Relaxed structures from a DFT study of these cases:
- interstitial C in NbN (P-6m2); C takes a site of N and pushes that atom out
- a neutral N vacancy in NbN (P-6m2)
- C trapped at a vacancy of N in NbN (P-6m2)
- a neutral Nb vacancy in NbN (P-6m2)
- C trapped at a vacancy of Nb in NbN (P-6m2)
- C migration by the interstitial mechanism in NbN (P-6m2); at rest C takes a site of N and pushes that atom out

They can include metastable forms, forms that only their symmetry keeps from distorting, and reference structures, such as a clean host or a free molecule. Many lattices were held, and may come from another functional. Learned potentials proposed many of the starting structures, and made any amorphous part.

A supercell (1 C, 64 N and 64 Nb atoms), relaxed in r2SCAN:
129
Lattice="0 0 11.5943 11.8915 0 0 -5.9458 10.2983 0" pbc="T T T"
Nb -0.003 5.136 0.003
Nb -1.479 7.719 -0.001
Nb 1.489 7.719 0
Nb 0.006 10.293 0
Nb 2.965 10.294 0
N 0.666 1.459 1.449
C -0.614 1.604 1.449
N 3.077 1.721 1.449
N 5.944 1.719 1.449
N 8.815 1.738 1.449
N -1.538 4.306 1.449
N 1.513 4.272 1.449
N 4.469 4.297 1.449
N 7.411 4.303 1.449
N -2.975 6.865 1.449
N 0.002 6.853 1.449
N 2.977 6.863 1.449
N 5.945 6.857 1.449
N -4.435 9.363 1.449
N -1.471 9.43 1.449
N 1.488 9.438 1.449
N 4.47 9.387 1.449
Nb 1.574 2.602 2.936
Nb 4.483 2.576 2.904
Nb 7.404 2.581 2.904
Nb 10.294 2.639 2.944
Nb -0.003 5.136 2.895
Nb 2.982 5.156 2.901
Nb 5.942 5.153 2.901
Nb 8.899 5.168 2.902
Nb -1.479 7.719 2.899
Nb 1.489 7.719 2.898
Nb 4.46 7.714 2.901
Nb 7.439 7.707 2.903
Nb -2.947 10.278 2.9
Nb 0.006 10.293 2.899
Nb 2.965 10.294 2.898
Nb 5.967 10.252 2.916
N 0.004 1.721 4.336
N 0.003 6.861 4.344
N 2.976 6.866 4.35
N -1.479 9.437 4.344
N 1.492 9.44 4.34
N 4.457 9.437 4.347
N 2.993 1.715 4.355
N 5.946 1.714 4.357
N 8.895 1.711 4.362
N -1.491 4.315 4.369
N 1.493 4.299 4.357
N 4.463 4.293 4.354
N 7.425 4.296 4.356
N -2.972 6.868 4.354
N 5.946 6.865 4.355
N -4.446 9.429 4.355
Nb 0.004 0.004 5.796
Nb -1.484 2.575 5.803
Nb 1.487 2.574 5.802
Nb 4.463 2.574 5.802
Nb 7.43 2.575 5.802
Nb -2.975 5.152 5.802
Nb 0.002 5.151 5.799
Nb 2.976 5.151 5.8
Nb 5.945 5.151 5.8
Nb -4.457 7.724 5.801
Nb -1.482 7.722 5.798
Nb 1.489 7.722 5.797
Nb 4.461 7.725 5.8
Nb -2.966 10.296 5.8
Nb 0.003 10.297 5.798
Nb 2.973 10.295 5.799
N 0.002 1.712 7.246
N 2.976 1.713 7.246
N 5.947 1.713 7.246
N 8.918 1.714 7.246
N -1.487 4.292 7.246
N 1.49 4.291 7.246
N 4.46 4.291 7.246
N 7.431 4.292 7.246
N -2.97 6.867 7.246
N 0.003 6.864 7.246
N 2.974 6.866 7.246
N 5.946 6.868 7.246
N -4.458 9.442 7.246
N -1.483 9.439 7.246
N 1.49 9.438 7.246
N 4.464 9.442 7.246
Nb 0.004 0.004 8.696
Nb -1.484 2.575 8.69
Nb 1.487 2.574 8.691
Nb 4.463 2.574 8.691
Nb 7.43 2.575 8.691
Nb -2.975 5.152 8.691
Nb 0.002 5.151 8.694
Nb 2.976 5.151 8.693
Nb 5.945 5.151 8.693
Nb -4.457 7.724 8.691
Nb -1.482 7.722 8.695
Nb 1.489 7.722 8.696
Nb 4.461 7.725 8.693
Nb -2.966 10.296 8.693
Nb 0.003 10.297 8.695
Nb 2.973 10.295 8.694
N 2.993 1.715 10.137
N 5.946 1.714 10.136
N 8.895 1.711 10.13
N -1.491 4.315 10.123
N 1.493 4.299 10.135
N 4.463 4.293 10.138
N 7.425 4.296 10.137
N -2.972 6.868 10.139
N 0.003 6.861 10.149
N 2.976 6.866 10.143
N 5.946 6.865 10.138
N -4.446 9.429 10.138
N -1.479 9.437 10.149
N 4.457 9.437 10.146
N 0.004 1.721 10.157
N 1.492 9.44 10.153
Nb 10.294 2.639 11.549
Nb 1.575 2.603 11.556
Nb 4.483 2.576 11.589
Nb 7.404 2.581 11.589
Nb 2.983 5.156 11.592
Nb 5.942 5.153 11.591
Nb 8.899 5.168 11.59
Nb 4.46 7.714 11.591
Nb 7.439 7.707 11.59
Nb -2.947 10.278 11.593
Nb 5.967 10.251 11.576

A supercell (1 C, 64 N and 64 Nb atoms), relaxed in r2SCAN:
129
Lattice="0 0 11.5943 11.8915 0 0 -5.9458 10.2983 0" pbc="T T T"
Nb 2.974 -0.001 -0.001
Nb 5.946 -0.001 0
Nb 8.919 -0.001 -0.001
Nb 4.472 2.573 0
Nb 7.42 2.574 0
Nb 0 5.149 -0.001
Nb -2.979 5.16 0
Nb 2.979 5.16 0
Nb -4.452 7.712 0
Nb -1.486 7.723 0
Nb 1.487 7.723 0
Nb 4.453 7.712 0
N -0.001 1.718 0.788
N 2.962 1.741 1.447
N 5.945 1.718 1.449
N 8.927 1.742 1.447
N -1.505 4.27 1.447
N 1.504 4.269 1.446
N 4.467 4.295 1.449
N 7.424 4.295 1.449
N -2.975 6.864 1.449
N 0 6.864 1.449
N 2.975 6.864 1.449
N 5.946 6.856 1.449
N -4.487 9.436 1.447
N -1.487 9.44 1.449
N 1.488 9.44 1.449
N 4.487 9.435 1.447
C -0.002 1.716 2.066
Nb 2.971 0 2.898
Nb 5.946 -0.001 2.898
Nb 8.921 0.001 2.898
Nb 4.475 2.574 2.898
Nb 7.417 2.574 2.898
Nb 0 5.145 2.898
Nb 5.946 5.148 2.9
Nb -2.981 5.161 2.898
Nb 2.981 5.161 2.898
Nb -4.452 7.71 2.898
Nb -1.486 7.723 2.898
Nb 1.487 7.723 2.898
Nb 4.452 7.71 2.898
Nb 1.565 2.618 2.994
Nb 10.327 2.619 2.994
Nb 5.947 10.207 2.994
N 0 6.867 4.342
N -1.485 9.438 4.342
N 1.485 9.438 4.342
N 2.999 1.709 4.378
N 5.946 1.715 4.351
N 8.892 1.709 4.378
N -1.494 4.317 4.378
N 1.493 4.316 4.378
N 4.463 4.293 4.351
N 7.428 4.293 4.351
N -2.973 6.865 4.351
N 2.973 6.865 4.351
N 5.946 6.86 4.351
N -4.441 9.42 4.378
N 4.441 9.421 4.378
N 0 1.716 4.452
Nb 1.491 2.576 5.821
Nb 4.466 2.574 5.8
Nb 7.427 2.574 5.8
Nb 10.402 2.576 5.82
Nb 5.946 5.148 5.797
Nb -2.976 5.153 5.8
Nb 0 5.158 5.801
Nb 2.977 5.153 5.8
Nb -4.456 7.717 5.8
Nb -1.485 7.723 5.796
Nb 1.486 7.723 5.796
Nb 4.457 7.717 5.8
Nb -2.965 10.293 5.801
Nb 0.001 10.296 5.796
Nb 2.965 10.293 5.801
Nb 5.946 10.293 5.821
N 0 1.716 7.245
N 2.985 1.713 7.246
N 5.946 1.712 7.247
N 8.907 1.713 7.246
N -1.49 4.301 7.246
N 1.49 4.302 7.246
N 4.461 4.291 7.247
N 7.43 4.292 7.247
N -2.97 6.866 7.247
N 0 6.869 7.247
N 2.97 6.866 7.247
N 5.946 6.863 7.247
N -4.452 9.43 7.246
N -1.484 9.438 7.247
N 1.483 9.438 7.247
N 4.451 9.431 7.246
Nb 1.492 2.577 8.667
Nb 4.466 2.575 8.692
Nb 7.426 2.575 8.692
Nb 10.401 2.577 8.668
Nb 5.946 5.148 8.695
Nb 0 5.156 8.691
Nb 2.978 5.153 8.692
Nb 8.915 5.153 8.692
Nb -1.485 7.723 8.696
Nb 1.486 7.723 8.697
Nb 4.458 7.717 8.692
Nb 7.435 7.717 8.692
Nb -2.966 10.294 8.691
Nb 0.001 10.296 8.696
Nb 2.967 10.294 8.692
Nb 5.946 10.292 8.668
N 0 1.716 10.028
N 2.995 1.716 10.12
N 5.946 1.716 10.142
N 8.896 1.716 10.121
N -1.498 4.309 10.12
N 1.498 4.309 10.12
N 4.463 4.293 10.142
N 7.428 4.293 10.142
N -2.973 6.865 10.141
N 0 6.866 10.149
N 2.973 6.865 10.142
N 5.946 6.86 10.142
N -4.449 9.421 10.12
N -1.486 9.439 10.15
N 1.485 9.439 10.15
N 4.449 9.421 10.121
Nb 1.557 2.614 11.498
Nb 10.336 2.614 11.498
Nb 5.947 10.218 11.499
Nb 5.946 5.148 11.592

A supercell (1 C, 63 N and 64 Nb atoms), relaxed in r2SCAN:
128
Lattice="0 0 11.5943 11.8915 0 0 -5.9458 10.2983 0" pbc="T T T"
Nb -1.486 2.574 0.004
Nb 1.487 2.574 0.004
Nb 4.462 2.573 0
Nb 7.431 2.573 0
Nb -2.973 5.15 0
Nb 0.001 5.149 0
Nb 5.947 5.148 0
Nb 2.974 5.15 0
Nb -4.457 7.721 0
Nb -1.485 7.723 0
Nb 1.486 7.723 0
Nb 4.458 7.721 0
Nb -5.945 10.297 0.004
Nb -2.972 10.297 0
Nb 0 10.296 0
Nb 2.973 10.297 0
C 0 1.716 1.449
N 2.983 1.717 1.449
N 5.946 1.714 1.449
N 8.908 1.716 1.449
N -1.492 4.298 1.449
N 1.492 4.299 1.449
N 4.46 4.291 1.449
N 7.431 4.291 1.449
N -2.971 6.866 1.449
N 0 6.867 1.449
N 2.971 6.866 1.449
N 5.946 6.864 1.449
N -4.455 9.43 1.449
N -1.485 9.439 1.449
N 1.485 9.439 1.449
N 4.455 9.431 1.449
Nb -1.486 2.574 2.894
Nb 1.487 2.574 2.894
Nb 4.462 2.573 2.899
Nb 7.431 2.573 2.899
Nb 0.001 5.149 2.898
Nb 5.946 5.148 2.899
Nb -2.973 5.15 2.899
Nb 2.974 5.15 2.899
Nb -4.457 7.721 2.899
Nb -1.485 7.723 2.899
Nb 1.486 7.723 2.899
Nb 4.458 7.721 2.899
Nb -5.945 10.297 2.894
Nb -2.972 10.297 2.898
Nb 0 10.296 2.899
Nb 2.973 10.297 2.898
N 5.946 1.714 4.349
N 4.459 4.29 4.349
N 7.432 4.29 4.349
N -2.972 6.865 4.349
N 0 6.866 4.348
N 2.972 6.865 4.349
N 5.946 6.865 4.349
N -1.485 9.439 4.348
N 1.485 9.439 4.348
N 0 1.716 4.356
N 2.976 1.711 4.354
N 8.915 1.711 4.354
N -1.484 4.296 4.354
N 1.484 4.296 4.354
N -4.453 9.439 4.354
N 4.453 9.439 4.354
Nb 0.001 -0.001 5.797
Nb -1.486 2.573 5.797
Nb 1.487 2.573 5.797
Nb 4.46 2.573 5.797
Nb 7.433 2.573 5.797
Nb -2.972 5.148 5.797
Nb 0.001 5.149 5.797
Nb 2.973 5.148 5.797
Nb 5.946 5.148 5.797
Nb -4.458 7.723 5.797
Nb -1.485 7.723 5.797
Nb 1.487 7.723 5.797
Nb 4.459 7.723 5.797
Nb -2.971 10.297 5.797
Nb 0.001 10.297 5.797
Nb 2.972 10.297 5.797
N 0 1.716 7.247
N 2.973 1.715 7.247
N 5.946 1.715 7.247
N 8.918 1.715 7.247
N -1.487 4.291 7.246
N 1.486 4.291 7.247
N 4.46 4.29 7.247
N 7.432 4.29 7.247
N -2.973 6.865 7.247
N 0 6.865 7.247
N 2.972 6.865 7.247
N 5.946 6.864 7.247
N -4.459 9.439 7.247
N -1.486 9.439 7.247
N 1.486 9.439 7.247
N 4.459 9.439 7.247
Nb 0.001 -0.001 8.696
Nb -1.486 2.573 8.696
Nb 1.487 2.573 8.696
Nb 4.46 2.573 8.696
Nb 7.433 2.573 8.696
Nb -2.972 5.148 8.696
Nb 0.001 5.149 8.696
Nb 2.973 5.148 8.696
Nb 5.946 5.148 8.696
Nb -4.458 7.723 8.696
Nb -1.485 7.723 8.696
Nb 1.487 7.723 8.696
Nb 4.459 7.723 8.696
Nb -2.971 10.297 8.696
Nb 0.001 10.297 8.696
Nb 2.972 10.297 8.696
N 0 1.716 10.137
N 2.976 1.711 10.139
N 5.946 1.714 10.144
N 8.915 1.711 10.139
N -1.484 4.296 10.139
N 1.484 4.296 10.139
N 4.459 4.29 10.144
N 7.432 4.29 10.144
N -2.972 6.865 10.144
N 0 6.866 10.145
N 2.972 6.865 10.144
N 5.946 6.865 10.144
N -4.454 9.439 10.139
N -1.485 9.439 10.145
N 1.485 9.439 10.145
N 4.453 9.439 10.139

A supercell (1 C, 64 N and 63 Nb atoms), relaxed in r2SCAN:
128
Lattice="0 0 11.5943 11.8915 0 0 -5.9458 10.2983 0" pbc="T T T"
Nb 5.945 0.003 -0.001
Nb -1.476 2.582 0.035
Nb 1.474 2.582 0.035
Nb 4.451 2.57 0.002
Nb 7.44 2.57 0.002
Nb -0.001 5.155 0.006
Nb 2.978 5.154 0.002
Nb 5.945 5.156 0.001
Nb 8.913 5.154 0.002
Nb -1.495 7.732 -0.001
Nb 1.493 7.732 -0.001
N 2.963 1.716 1.448
N 5.945 1.714 1.444
N 8.927 1.717 1.447
N -1.494 4.31 1.45
N 1.491 4.31 1.45
N 4.459 4.292 1.447
N 7.429 4.292 1.447
N -2.982 6.864 1.433
N -0.001 6.874 1.44
N 2.98 6.864 1.433
N 5.945 6.879 1.435
N -1.499 9.452 1.429
N 1.496 9.452 1.429
N -4.381 9.389 1.505
N 4.378 9.389 1.504
N -0.001 1.867 1.601
Nb 0 0.007 2.796
Nb 5.946 0.001 2.893
Nb -1.484 2.596 2.922
Nb 1.484 2.597 2.922
Nb 4.461 2.574 2.9
Nb 7.43 2.575 2.9
Nb 5.946 5.149 2.897
Nb 0 5.164 2.904
Nb 2.977 5.154 2.9
Nb 8.914 5.154 2.9
Nb -4.449 7.726 2.894
Nb -1.485 7.726 2.895
Nb 1.484 7.726 2.895
Nb 4.448 7.726 2.894
Nb -2.973 10.284 2.896
Nb 2.972 10.284 2.895
N 5.945 1.714 4.347
N 4.46 4.29 4.348
N 7.43 4.29 4.348
N -2.972 6.867 4.348
N -0.001 6.87 4.349
N 2.97 6.867 4.348
N 5.945 6.864 4.348
N -4.467 9.445 4.334
N -1.486 9.439 4.348
N 1.485 9.439 4.348
N 4.465 9.445 4.333
N -0.001 1.711 4.352
N 2.975 1.714 4.357
N 8.915 1.714 4.357
N -1.487 4.3 4.358
N 1.486 4.3 4.358
Nb 1.485 2.569 5.801
Nb 4.458 2.572 5.798
Nb 7.433 2.572 5.798
Nb 10.406 2.57 5.801
Nb -2.973 5.149 5.798
Nb 2.973 5.149 5.798
Nb 5.946 5.146 5.796
Nb 0 5.151 5.8
Nb -1.487 7.723 5.797
Nb 1.487 7.723 5.797
Nb 4.462 7.721 5.79
Nb 7.429 7.72 5.79
Nb -2.976 10.296 5.792
Nb 0 10.296 5.796
Nb 2.976 10.296 5.792
Nb 5.946 10.295 5.784
N 2.974 1.716 7.248
N 5.945 1.713 7.25
N 8.916 1.716 7.249
N -1.487 4.294 7.248
N 1.485 4.294 7.248
N 4.459 4.287 7.248
N 7.431 4.287 7.248
N -2.971 6.859 7.244
N 2.97 6.859 7.244
N 5.945 6.854 7.237
N -1.487 9.438 7.245
N 1.485 9.438 7.245
N -0.001 1.701 7.254
N -0.001 6.862 7.251
N -4.467 9.432 7.25
N 4.465 9.432 7.25
Nb 1.505 2.587 8.681
Nb 4.459 2.571 8.698
Nb 7.431 2.571 8.698
Nb 10.385 2.587 8.68
Nb 0 5.143 8.701
Nb 2.974 5.144 8.699
Nb 5.946 5.138 8.696
Nb 8.917 5.144 8.699
Nb -4.444 7.702 8.685
Nb -1.482 7.718 8.698
Nb 1.481 7.718 8.698
Nb 4.443 7.702 8.686
Nb -2.968 10.28 8.692
Nb 0 10.297 8.699
Nb 2.967 10.28 8.692
Nb 5.945 10.233 8.754
N -4.357 9.355 10.029
N 4.353 9.355 10.029
N -0.001 1.743 10.071
N 2.956 1.709 10.155
N 5.945 1.716 10.152
N 8.934 1.709 10.155
N -1.492 4.28 10.16
N 1.489 4.28 10.16
N 4.459 4.288 10.151
N 7.43 4.288 10.151
N -2.979 6.854 10.155
N -0.001 6.863 10.153
N 2.977 6.854 10.154
N 5.945 6.864 10.153
N -1.498 9.451 10.16
N 1.496 9.451 10.16
C -0.001 0.854 11.074
Nb -4.459 7.764 11.591
Nb 4.458 7.766 11.59
Nb -3.055 10.29 11.592
Nb 3.053 10.291 11.592

A supercell (1 C, 64 N and 63 Nb atoms), relaxed in r2SCAN:
128
Lattice="0 0 11.5943 11.8915 0 0 -5.9458 10.2983 0" pbc="T T T"
Nb 5.945 0.003 0
Nb 2.978 5.154 -0.001
Nb 5.945 5.16 -0.001
Nb 8.912 5.154 -0.001
Nb -1.492 7.729 0.002
Nb 1.49 7.729 0.002
Nb -4.447 7.767 0.005
Nb 4.446 7.768 0.005
Nb -3.023 10.285 0
Nb 3.021 10.285 0
N -0.002 0.826 0.578
N 2.962 1.705 1.437
N 5.945 1.718 1.444
N 8.928 1.705 1.437
N -1.498 4.292 1.435
N 1.496 4.292 1.435
N 4.46 4.289 1.443
N 7.429 4.289 1.443
N -2.976 6.854 1.442
N -0.001 6.864 1.444
N 2.974 6.854 1.442
N 5.945 6.867 1.439
N -1.49 9.45 1.435
N 1.488 9.449 1.435
C -0.001 1.775 1.495
N -4.337 9.343 1.551
N 4.334 9.343 1.551
Nb 5.945 10.234 2.799
Nb 5.945 0 2.895
Nb 1.506 2.588 2.907
Nb 4.461 2.571 2.896
Nb 7.431 2.571 2.896
Nb 10.385 2.588 2.908
Nb 0 5.144 2.896
Nb 2.975 5.145 2.896
Nb 5.946 5.14 2.898
Nb 8.916 5.145 2.896
Nb -4.44 7.702 2.908
Nb -1.48 7.719 2.898
Nb 1.479 7.719 2.898
Nb 4.439 7.702 2.908
Nb -2.967 10.281 2.9
Nb 2.966 10.281 2.9
N -0.001 1.7 4.346
N 5.945 1.713 4.345
N 4.46 4.287 4.347
N 7.43 4.287 4.347
N -0.001 6.863 4.345
N -4.468 9.435 4.339
N -1.486 9.438 4.349
N 1.485 9.439 4.35
N 4.467 9.435 4.339
N 2.977 1.713 4.35
N 8.914 1.713 4.35
N -1.483 4.299 4.353
N 1.482 4.298 4.352
N -2.97 6.861 4.351
N 2.969 6.861 4.351
N 5.945 6.855 4.357
Nb 1.484 2.569 5.793
Nb 4.458 2.572 5.797
Nb 7.433 2.572 5.797
Nb 10.407 2.569 5.793
Nb -2.972 5.149 5.797
Nb 2.972 5.149 5.797
Nb 5.946 5.147 5.799
Nb 0 5.152 5.796
Nb -1.487 7.724 5.798
Nb 1.487 7.724 5.798
Nb 4.462 7.723 5.803
Nb 7.429 7.722 5.803
Nb -2.977 10.297 5.801
Nb 0 10.296 5.798
Nb 2.977 10.297 5.801
Nb 5.946 10.296 5.805
N -0.001 1.709 7.246
N 2.975 1.713 7.237
N 5.945 1.715 7.247
N 8.915 1.713 7.238
N -1.487 4.299 7.238
N 1.486 4.299 7.238
N 4.46 4.291 7.247
N 7.43 4.29 7.247
N -2.972 6.867 7.247
N -0.001 6.87 7.246
N 2.97 6.867 7.247
N 5.945 6.865 7.246
N -1.486 9.438 7.246
N 1.485 9.439 7.245
N -4.469 9.446 7.262
N 4.467 9.446 7.262
Nb 5.946 0.002 8.699
Nb -1.484 2.594 8.675
Nb 1.484 2.594 8.675
Nb 4.46 2.574 8.695
Nb 7.431 2.574 8.695
Nb 0 5.162 8.694
Nb 2.976 5.153 8.695
Nb 5.946 5.151 8.697
Nb 8.914 5.153 8.696
Nb -4.448 7.728 8.701
Nb -1.484 7.725 8.698
Nb 1.483 7.725 8.698
Nb 4.448 7.728 8.701
Nb -2.971 10.284 8.698
Nb 2.97 10.284 8.698
Nb 0 0.009 8.812
N -0.001 1.872 10.002
N 2.965 1.703 10.143
N 5.945 1.716 10.148
N 8.925 1.703 10.144
N -1.495 4.308 10.148
N 1.493 4.308 10.147
N 4.46 4.292 10.146
N 7.429 4.292 10.147
N -4.374 9.391 10.097
N 4.372 9.391 10.097
N -2.981 6.866 10.16
N -0.001 6.873 10.154
N 2.979 6.866 10.16
N 5.945 6.883 10.161
N 1.491 9.45 10.162
N -1.493 9.45 10.162
Nb -1.462 2.581 11.569
Nb 1.46 2.581 11.569
Nb 4.448 2.571 11.59
Nb 7.443 2.571 11.59
Nb -0.001 5.155 11.592
